Relaxed structures from a DFT study of Ni(CH2CHCH2)Cp adsorbed on Al/Ni-terminated NiAl(110) precovered with 12.8 Al per nm²

They can include metastable forms and reference structures, such as a clean host or a free molecule. Learned potentials proposed many of the starting structures, and made any amorphous part.

A slab (Al44C8H10Ni33), relaxed in rev-vdW-DF2 with the first 32 atoms held:
95
Lattice="9.9787 0 0 -3.3262 9.408 0 0 0 27.5" pbc="T T F"
Ni 0 0 6
Al 2.495 0 6
Ni 4.989 0 6
Al 7.484 0 6
Al -0.832 2.352 6
Ni 1.663 2.352 6
Al 4.158 2.352 6
Ni 6.652 2.352 6
Ni -1.663 4.704 6
Al 0.832 4.704 6
Ni 3.326 4.704 6
Al 5.821 4.704 6
Al -2.495 7.056 6
Ni 0 7.056 6
Al 2.495 7.056 6
Ni 4.989 7.056 6
Al 0.832 1.176 8.037
Ni 3.326 1.176 8.037
Al 5.821 1.176 8.037
Ni 8.316 1.176 8.037
Ni 0 3.528 8.037
Al 2.495 3.528 8.037
Ni 4.989 3.528 8.037
Al 7.484 3.528 8.037
Al -0.832 5.88 8.037
Ni 1.663 5.88 8.037
Al 4.158 5.88 8.037
Ni 6.653 5.88 8.037
Ni -1.663 8.232 8.037
Al 0.832 8.232 8.037
Ni 3.326 8.232 8.037
Al 5.821 8.232 8.037
Ni 9.945 0.024 10.043
Al 4.151 2.354 10.032
Al 0.859 4.703 10.043
Ni 0.029 7.016 10.007
Al 2.521 7.049 10.046
Ni 1.64 9.398 10.04
Al 4.137 9.405 10.035
Ni 1.645 2.307 10.09
Ni 6.635 2.358 10.065
Al 9.125 2.355 10.054
Ni 3.346 4.708 10.082
Al 5.839 4.72 10.066
Ni -1.646 4.751 10.095
Al -2.46 7.093 10.126
Ni 5.029 7.069 10.073
Al -0.869 9.368 10.091
Ni 8.234 1.14 12.012
Ni 3.329 1.201 12.017
Ni 4.979 3.51 12.017
Ni -0.001 3.561 11.995
Al 0.779 8.191 11.991
Al 5.785 1.132 12.131
Al 2.473 3.533 12.117
Al 7.491 3.523 12.116
Ni 1.729 5.884 12.058
Al 4.182 5.906 12.136
Ni 6.669 5.889 12.127
Ni 3.348 8.223 12.066
Al 5.891 8.242 12.101
Al 0.844 1.129 12.167
Al -0.837 5.946 12.18
Ni -1.679 8.223 12.982
Al -0.768 2.415 14.007
Al 4.059 2.471 14.136
Al 0.711 4.638 14.088
Al 5.79 4.616 14.074
Al 2.289 7.346 14.145
Al 3.311 0.066 14.17
Al 4.309 9.156 14.172
Al 6.944 6.882 14.493
Al 6.681 2.157 14.607
Al 0.338 0.107 14.738
Al 3.224 4.932 14.677
Al -0.337 6.943 14.88
H 8.056 4.227 16.012
H 1.524 1.43 16.573
C 0.831 0.575 16.656
H 0.064 8.96 16.71
C 7.996 4.836 16.91
Ni -1.725 6.875 16.879
H 5.803 5.37 17.035
H -0.123 0.95 17.06
C -0.603 8.469 17.427
C 6.802 5.431 17.459
C -1.935 8.909 17.506
H 0.121 4.754 17.685
C -0.907 5.086 17.815
H -0.084 8.091 18.31
H -2.489 8.69 18.423
C 7.16 6.045 18.683
C -1.428 5.833 18.901
H 6.491 6.608 19.33
H -0.854 6.224 19.739

A slab (Al44C8H10Ni33), relaxed in rev-vdW-DF2 with the first 32 atoms held:
95
Lattice="9.9787 0 0 -3.3262 9.408 0 0 0 27.5" pbc="T T F"
Ni 0 0 6
Al 2.495 0 6
Ni 4.989 0 6
Al 7.484 0 6
Al -0.832 2.352 6
Ni 1.663 2.352 6
Al 4.158 2.352 6
Ni 6.652 2.352 6
Ni -1.663 4.704 6
Al 0.832 4.704 6
Ni 3.326 4.704 6
Al 5.821 4.704 6
Al -2.495 7.056 6
Ni 0 7.056 6
Al 2.495 7.056 6
Ni 4.989 7.056 6
Al 0.832 1.176 8.037
Ni 3.326 1.176 8.037
Al 5.821 1.176 8.037
Ni 8.316 1.176 8.037
Ni 0 3.528 8.037
Al 2.495 3.528 8.037
Ni 4.989 3.528 8.037
Al 7.484 3.528 8.037
Al -0.832 5.88 8.037
Ni 1.663 5.88 8.037
Al 4.158 5.88 8.037
Ni 6.653 5.88 8.037
Ni -1.663 8.232 8.037
Al 0.832 8.232 8.037
Ni 3.326 8.232 8.037
Al 5.821 8.232 8.037
Ni 0.01 0.013 10.028
Al 2.496 0.003 10.032
Al 7.474 0 10.019
Al 9.13 2.349 10.027
Ni 1.661 2.35 10.076
Al 4.16 2.358 10.085
Ni 6.639 2.363 10.082
Ni -1.656 4.72 10.09
Al 0.851 4.731 10.058
Ni 3.348 4.692 10.08
Al 5.824 4.702 10.105
Al 2.491 7.035 10.06
Ni 4.995 7.035 10.071
Al 7.486 7.048 10.051
Ni -0.008 7.067 10.083
Ni 1.649 9.391 10.085
Ni 8.22 1.205 12.006
Ni -0.015 3.515 11.976
Ni -1.63 8.242 12.008
Ni 3.35 8.229 12.027
Al 5.825 8.282 12.012
Al 0.783 1.149 12.131
Ni 3.268 1.123 12.09
Al 5.763 1.129 12.097
Al 2.476 3.499 12.112
Al 7.479 3.579 12.126
Ni 1.739 5.864 12.116
Al 4.202 5.903 12.141
Ni 4.974 3.522 12.19
Al -0.802 5.886 12.166
Ni 6.69 5.959 12.189
Al 0.843 8.196 12.166
Al -0.797 2.388 13.99
Al 2.455 0.023 14.14
Al 0.687 4.545 14.091
Al 7.304 7.332 14.075
Al 4.392 9.216 14.108
Al 3.996 2.21 14.195
Al 6.038 4.835 14.224
Al 2.6 7.256 14.157
Al 6.591 2.185 14.405
Al 3.274 4.725 14.507
Al 0.062 6.955 14.808
Al 0.016 0.37 15.387
Ni -1.663 8.045 16.055
C 6.563 5.206 16.284
H 7.85 3.344 16.503
H 5.589 4.829 16.647
C 7.719 4.404 16.717
C 6.85 6.574 16.843
H 3.231 0.733 16.947
H 0.974 2.121 16.982
H 6.024 7.24 17.099
C 0.459 1.182 17.232
C -1.361 5.174 17.395
C -0.654 9.347 17.447
C -1.898 6.506 17.55
C 1.323 0.12 17.741
H -0.443 1.361 17.83
H -0.407 4.837 17.799
H -0.055 8.648 18.032
H -1.607 7.128 18.393
H -2.479 8.847 18.454

A slab (Al44C8H10Ni33), relaxed in rev-vdW-DF2 with the first 32 atoms held:
95
Lattice="9.9787 0 0 -3.3262 9.408 0 0 0 27.5" pbc="T T F"
Ni 0 0 6
Al 2.495 0 6
Ni 4.989 0 6
Al 7.484 0 6
Al -0.832 2.352 6
Ni 1.663 2.352 6
Al 4.158 2.352 6
Ni 6.652 2.352 6
Ni -1.663 4.704 6
Al 0.832 4.704 6
Ni 3.326 4.704 6
Al 5.821 4.704 6
Al -2.495 7.056 6
Ni 0 7.056 6
Al 2.495 7.056 6
Ni 4.989 7.056 6
Al 0.832 1.176 8.037
Ni 3.326 1.176 8.037
Al 5.821 1.176 8.037
Ni 8.316 1.176 8.037
Ni 0 3.528 8.037
Al 2.495 3.528 8.037
Ni 4.989 3.528 8.037
Al 7.484 3.528 8.037
Al -0.832 5.88 8.037
Ni 1.663 5.88 8.037
Al 4.158 5.88 8.037
Ni 6.653 5.88 8.037
Ni -1.663 8.232 8.037
Al 0.832 8.232 8.037
Ni 3.326 8.232 8.037
Al 5.821 8.232 8.037
Al 2.485 0.005 10.049
Al 0.856 4.717 10.028
Ni -0.018 7.05 10.011
Al 2.495 7.042 10.028
Al 7.468 7.047 10.035
Ni 4.982 0.017 10.056
Al 7.485 0.012 10.055
Ni 1.672 2.347 10.096
Al 9.143 2.339 10.059
Al 4.165 2.362 10.095
Ni 6.64 2.363 10.076
Ni -1.659 4.709 10.071
Ni 3.342 4.698 10.096
Al 5.819 4.701 10.098
Ni 4.988 7.056 10.096
Ni 6.651 9.401 10.089
Ni 0.036 3.587 11.991
Ni -1.713 8.204 12.012
Al 0.835 8.179 11.992
Ni 3.306 8.208 12.015
Ni 3.297 1.133 12.132
Al 5.781 1.136 12.131
Ni 8.25 1.198 12.068
Al 7.523 3.569 12.101
Ni 1.745 5.834 12.057
Al -0.79 5.922 12.101
Al 4.2 5.9 12.148
Ni 6.701 5.931 12.131
Al 0.809 1.178 12.157
Al 2.502 3.49 12.154
Ni 5.023 3.514 12.201
Al 5.798 8.259 12.167
Al -0.629 9.158 13.973
Al -0.659 2.503 14.062
Al 0.716 4.743 14.076
Al 2.271 7.244 14.106
Al 4.028 9.236 14.127
Al 3.97 2.211 14.205
Al 5.919 4.861 14.216
Al -2.41 6.999 14.204
Al 6.746 2.36 14.432
Al 3.319 4.822 14.543
Al 9.911 0.071 14.74
Al 0.026 6.844 15.516
Ni -1.598 8.578 15.963
C 4.008 1.474 16.147
H 4.938 0.882 16.172
H 1.231 1.897 16.304
H 4.213 2.395 16.732
C 2.931 0.704 16.861
C 1.575 1.047 16.902
H 7.89 4.123 17.104
H 0.521 4.718 17.356
C -1.684 5.096 17.376
C -0.311 5.416 17.451
C 7.551 6.256 17.642
H 3.314 0.093 17.687
H 6.464 6.325 17.657
C -0.189 6.815 17.731
H 0.965 0.834 17.784
C -1.541 7.344 17.85
H 0.714 7.31 18.091
H -1.795 8.246 18.404
